Computed values

Compound  Space group  Functional  Result  expt.
Ce4Sb3  No. 220  r2SCAN+rVV10  heat of formation -1.2 eV/atom  -
Mg2Ga2Al3  No. 12  r2SCAN meta-GGA  heat of formation -0.1 eV/atom  -
RbTlPuF6  No. 163  r2SCAN shifted to the HSE06 gap  refractive index perpendicular to the c axis at 589 nm 1.56; refractive index along the c axis at 589 nm 1.54  -
KTiVBr6  No. 15  r2SCAN+U+rVV10  electron effective mass for density of states calculations 9.5 mₑ; effective density of states in the conduction band at 300 K 7.4e+20 cm^-3; splitting between the lowest CB and the next like-spin CB 0.00 eV; exchange splitting between the conduction band minima of the two spin channels 0.73 eV; hole mass 22 mₑ; hole density-of-states effective mass 12 mₑ  -
K2Cu(SeO4)2·6H2O  P21/c  HSE06 hybrid DFT  calculated electronic band gap 4.6 eV  -
RbBi2(SeO3)F5  P21/c  r2SCAN+SOC  band gap Eg including spin-orbit coupling (r2SCAN) 3.21 eV  -
PbSnBr4  No. 10  HSE06 hybrid DFT  calculated electronic band gap 2.7 eV  -
GdPuSe2  No. 166  r2SCAN+rVV10  net spin moment 0.3 Bohr magnetons per atom  -
TaW7  P4/mmm  r2SCAN meta-GGA  plasma energy 6.21 eV; RMS Fermi velocity 8.81 ×10⁵ m/s; product of electrical resistivity ρ and carrier mean free path λ 12.7 ×10⁻¹⁶ Ω m²; ħω_p,min 6.17 eV; maximum plasma energy ħω_p 6.23 eV; figure of merit ρλ along the optimal transport axis 12.5 ×10⁻¹⁶ Ω m²  -
Y2CuTe4  No. 227  r2SCAN+rVV10  density of states at the Fermi energy including spin-orbit interaction 0.35 per eV per atom  -
NiRh2Pt  No. 99  r2SCAN meta-GGA  average spin moment per Ni atom including induced moments 0.81 μB; average spin moment per Pt atom including induced moments 0.22 μB  -
BaNiPaS3  No. 63  HSE06 hybrid DFT  magnitude of the largest Pa magnetic moment within atomic spheres 0.69 μB  -
KAcSnO4  No. 107  r2SCAN meta-GGA  heat of formation -2.5 eV/atom  -
CaPd6In5  No. 65  r2SCAN meta-GGA  spectral reflectance R(λ) at 450 nm 44 %; spectral reflectance R(λ) at 550 nm 47 %; spectral reflectance R(λ) at 633 nm 51 %; spectral reflectance R(λ) at 650 nm 52 %  -
Co2(CO3)Cl2  P21/m  HSE06 hybrid DFT  magnitude of the largest Co magnetic moment within atomic spheres 2.60 μB  -
Hf4C2PS  No. 187  r2SCAN meta-GGA  average Bader volume of Hf 12.2 Å^3; average Bader volume of C 14.6 Å^3; average Bader volume of P 21.2 Å^3; average Bader volume of S 20.8 Å^3  -
calcite-type vanadium borate  -  r2SCAN+U  in-plane (ab) hole effective mass 6.1 mₑ; hole mass parallel to the c-axis 6.3 mₑ  -
CaAu4ZnAl2  No. 166  r2SCAN meta-GGA  average Bader volume of Ca 14.0 Å^3; average Bader volume of Au 26.7 Å^3; average Bader volume of Zn 10.8 Å^3; average Bader volume of Al 9.1 Å^3  -
La2Mn2O7  Fd-3m  r2SCAN+U  Curie temperature (Tc) 83 K; magnetic ordering temperature in the mean-field approximation 123 K; ΘCW 123 K; magnon band width 29 meV; spin-wave stiffness coefficient 53 meV Å²; exchange constant A 0.94 pJ/m  La2Mn2O7 (monoclinic): Curie temperature 167 K, Curie-Weiss temperature 159 K
CuInTiSe2S  Cmcm  r2SCAN meta-GGA  Cu 3d orbital occupancy per atom 9.6; copper 3d band centre (filled states only, Fermi level at zero) -3.05 eV; In 5s orbital occupancy per atom 1.7; indium 5s band centre (filled states only, Fermi level at zero) -3.66 eV; In 5p orbital occupancy per atom 1.1; Ti 3d orbital occupancy per atom 2.7  -
SrCuGe  No. 109  r2SCAN meta-GGA  ε2^inter(3 eV) 3.9; ε2^inter(5 eV) 6.8  -
Ba3Sr2Ag2  No. 12  r2SCAN meta-GGA  elastic stiffness C46 -0.2 GPa  -
NaGeNbO5  No. 15  r2SCAN meta-GGA  hull distance 0.0 meV per atom; cohesion energy 5.60 eV/atom; density 4.34 g/cm3  -
chromium phosphide  No. 194  r2SCAN meta-GGA  dNN(Cr–P) 2.44 Å  -
CdIn2Se3S  No. 1  HSE06 hybrid DFT  calculated electronic band gap 2.0 eV  -
K2Ge3As3  No. 58  r2SCAN+rVV10  hole mass parallel to the c-axis 2.1 mₑ; effective mass of holes in the b direction 4.7 mₑ; mh* (∥ a) 5.1 mₑ  -
LaYBiAs  No. 160  r2SCAN+rVV10  free-carrier plasma energy without interband screening 1.72 eV; smallest principal Drude plasma energy ħω_p 1.63 eV; energy of the lowest plasmon mode 14.89 eV; solar absorptivity of the opaque material 61 %; luminous transmittance T_lum for a 10 nm thin film 42 %; energy width ΔE of the hyperbolic window 0.00 eV  -
NaP15  P-1  r2SCAN+rVV10  average Bader volume of Na 10.4 Å^3; average Bader volume of P 22.2 Å^3  -
InNbS2  P-6m2  r2SCAN meta-GGA  absolute value of the nuclear quadrupole coupling constant of niobium 28.9 MHz; highest pure quadrupole resonance frequency of niobium 4.82 MHz; Vzz at the S nucleus -0.25 ×10²¹ V/m²; quadrupole asymmetry parameter for sulfur 0.00; absolute value of the nuclear quadrupole coupling constant of sulfur 0.413 MHz; highest pure quadrupole resonance frequency of sulfur 0.206 MHz  -
Sc5Cu4Au  P4/mmm  r2SCAN meta-GGA  ε2^inter(3 eV) 7.9; ε2^inter(5 eV) 8.5  -
K4U3TiS8  R-3m  r2SCAN+rVV10  net spin moment 0.0 Bohr magnetons per atom  -
TiNiCu  Pnma  r2SCAN meta-GGA  free-carrier plasma energy without interband screening 3.78 eV; smallest principal Drude plasma energy ħω_p 3.12 eV; energy of the lowest plasmon mode 13.92 eV; solar absorptivity of the opaque material 47 %; luminous transmittance T_lum for a 10 nm thin film 17 %; energy width ΔE of the hyperbolic window 0.00 eV  -